First-principles data

We ran PBEsol on zirconium iron antimonide (Zr3Fe4Sb2) (space group P-62m) (at 3 GPa) and found that its mean atomic volume is 16.0 Å3/atom.